compound & symmetry & system & theory & remark & result \\
\hline
amorphous InGaZnO4 of low density (4.75 g/cm³) & - & O atom (of a hydroxyl; neighbours Ga at 1.97 Å (which has 4 O), In at 2.14 Å (5 O), Zn at 2.47 Å (4 O); H at 0.981 Å; 0.98 Å from the defect) at interstitial H (charge +1; as a hydroxyl; nearest metals Ga at 2.4 Å, In at 2.7 Å, Zn at 2.9 Å, In at 2.9 Å and Zn at 3.2 Å) & r2SCAN with a full core hole & such values missed their lab check; a learned potential made the glass & O K-edge XANES onset shift (same atom, with defect minus without) 2.58 eV; shift in the center of gravity of the O K-edge absorption relative to the same atom without the defect 0.89 eV \\
GaAs & - & Pt$_{\mathrm{i}}$ defect, spin-polarized, total moment 1 μB at charge state +1 and 0 μB at charge state 0 & HSE & from an extrapolated curve; such values missed their lab check & E$_{rel}$ (q = +1, from the q = 0 geometry) 0.18 eV; HR factor, q = +1, starting at the q = 0 geometry 18 \\
reaction Ru(cymene)(tmm)* → Ru(cyclo[C(CH(CH3)2)CHCHC(CH2)CHCH])(tmm)* + H* on Ru(0001) precovered with 7.5 NH per nm² & - & 1.59 nm² cell, cymene: p-cymene, tmm: trimethylenemethane & rev-vdW-DF2 & this method missed its lab check on clean surfaces' barriers; the layer has a lower arrangement that the search missed & E$_{a}$ from the adsorbed reactant 0.74 eV \\
BN & - & recoiling B atom, hexagonal BN structure, bonded to 3 N, 192-atom cell at 0 K, at r2SCAN+rVV10's lattice, kicked about 3° off [-1010], 3° from pointing at a bonded neighbour, on a line that passes 0.1 Å from the N atom 1.4 Å ahead, one trajectory after a recoil of 39.1 eV & r2SCAN molecular dynamics & - & PKA displacement at t = 2.13 fs 0.53 angstrom; PKA displacement at t = 3.02 fs 0.68 angstrom; PKA displacement at t = 4.66 fs 0.72 angstrom; PKA displacement at t = 6.96 fs 0.60 angstrom; PKA displacement at t = 10 fs 0.40 angstrom; PKA displacement at t = 16.06 fs 0.31 angstrom \\
Ni$_{2}$Al$_{3}$ & P$\bar{3}$m1, trigonal & palladium diffusion via vacancies, on the Al sublattice, in a pair with one Al vacancy & optB86b-vdW on r2SCAN geometries & the same calculation in r2SCAN missed its lab check & diffusion activation energy at constant vacancy concentration 0.86 eV \\
ZnSe & - & Si$_{\mathrm{Zn}}$ defect, q = +2 & GGA-PBEsol & - & isotropic on-site force constant of Si 12.7 eV/Å² \\
amorphous In-Zn oxide (In:Zn = 2:1) & - & O atom (bonded to 3 In; 1.93 Å from the defect) at interstitial H (charge -1; as a hydroxyl; nearest metals Zn at 2.4 Å, Zn at 2.5 Å, In at 2.7 Å, In at 2.8 Å and In at 3.0 Å) & LAK on r2SCAN geometries & such values missed their lab check; a learned potential made the glass; metals trap two of the electrons, and in HSE06 such forms are almost never as stable as charge +1; includes a lasting rearrangement of the glass & NQCC C_Q for ¹⁷O 3.04 MHz \\
Si & - & O$_{\mathrm{i}}$-Au$_{\mathrm{Si}}$ associate, spin-polarized, total moment 0 μB at charge state +1 and 1 μB at charge state 0 & HISS & this method missed its lab check & charge-state transition level (0/+1) referenced to the VBM 0.36 eV; charge-state transition level (0/+1) under the CBM 1.06 eV \\